Computed values

Sc3Pt2Au3 in P-62m by DFT-r2SCAN => imaginary part of the dielectric constant due to interband transitions at 3 eV 10, imaginary part of the dielectric constant due to interband transitions at 5 eV 9.3
rhombohedral Ta₂Nb₅ intermetallic in R3̄m by DFT-r2SCAN => free-carrier plasma frequency 7.65 eV, Fermi velocity vF (rms) 5.52 ×10⁵ m/s, bulk resistivity × electron mean free path 5.02 ×10⁻¹⁶ Ω m², lowest plasma frequency ωp 7.65 eV, maximum plasma frequency 7.66 eV, ρ0λ along the best axis 5.01 ×10⁻¹⁶ Ω m²
monoclinic cobalt aluminum silicide Co₄Al₅Si in C2/m by DFT-r2SCAN => second-order elastic constant C11 324 GPa, second-order elastic constant C12 80.2 GPa, second-order elastic constant C13 87.0 GPa, second-order elastic constant C22 305 GPa, second-order elastic constant C23 99.1 GPa, second-order elastic constant C33 294 GPa
monoclinic Ni₂RhBi₄ intermetallic in C2/m by DFT-r2SCAN => Bi 6p orbital occupancy per atom 3.2, centre of gravity of the occupied Bi 6p states with respect to the Fermi energy -3.21 eV
monoclinic hafnium zirconium palladium phosphide Hf₂ZrPd₄P₄ in Pm by DFT-HSE06 => computed VBM–CBM gap 0.00 eV
Mn3Ni in I4/mmm by DFT-r2SCAN => shear elastic modulus 59.7 GPa, tensile modulus 152 GPa, Poisson's coefficient ν 0.27, D_calc 6.95 g/cm^3, bulk modulus (K) 110 GPa, universal elastic anisotropy index 2.6
CaYAuGa in P4mm by DFT-r2SCAN => PDOS(EF) of calcium 3d orbitals per eV per atom of Ca 0.31, PDOS(EF) of yttrium 4d orbitals per eV per atom of Y 0.61, PDOS(EF) of gold 5d orbitals per eV per atom of Au 0.070, PDOS(EF) of gallium 4s orbitals per eV per atom of Ga 0.043, PDOS(EF) of gallium 4p orbitals per eV per atom of Ga 0.53
orthorhombic ScCuSrTe₂Se in Cmcm by r²SCAN+rVV10 => m*_DOS (electrons) 0.61 m0, effective density of states for electrons at T = 300 K 1.2e+19 cm⁻³, energy offset of the second conduction band from the first 0.27 eV, effective hole mass 0.42 m0, hole DOS mass mdh 0.52 m0, 300 K effective density of valence-band states NV 9.3e+18 cm⁻³
orthorhombic nickel boride NiB in P2₁2₁2₁ by DFT-r2SCAN => average QTAIM charge of Ni 0.20 e, average QTAIM charge of B -0.20 e
CaPd4As2 in Cmmm by DFT-r2SCAN => D(EF) 0.39 per eV per atom
Sr4SnSi3 in Pmm2 by DFT-r2SCAN => D(EF) 0.32 per eV per atom
rhombohedral AlTeS₂ in R3̄m by DFT-r2SCAN => ρλ along the worst axis 145 ×10⁻¹⁶ Ω m²
tetragonal GdMo₂Al₄ intermetallic in I4/mmm by DFT-r2SCAN => imaginary part of the dielectric constant due to interband transitions at 0.5 eV 52, imaginary part of the dielectric constant due to interband transitions at 0.75 eV 49, imaginary part of the dielectric constant due to interband transitions at 1 eV 30, imaginary part of the dielectric constant due to interband transitions at 1.25 eV 24, imaginary part of the dielectric constant due to interband transitions at 1.5 eV 23, imaginary part of the dielectric constant due to interband transitions at 2 eV 17
FeCoRuAl in F-43m by DFT-r2SCAN => wavelength of the dip in reflectivity 440 nm, reflectance at the dip 56 %
monoclinic Sc₄Mg₅Ag₂ intermetallic in P2/m by DFT-r2SCAN => enthalpy of formation -0.06 eV/atom
tetragonal copper tantalum vanadium sulfide Cu₆TaVS₈ in P4̄m2 by DFT-r2SCAN => mean Bader basin volume V_Bader of Cu 13.8 Å3, mean Bader basin volume V_Bader of Ta 12.9 Å3, mean Bader basin volume V_Bader of V 9.1 Å3, mean Bader basin volume V_Bader of S 27.0 Å3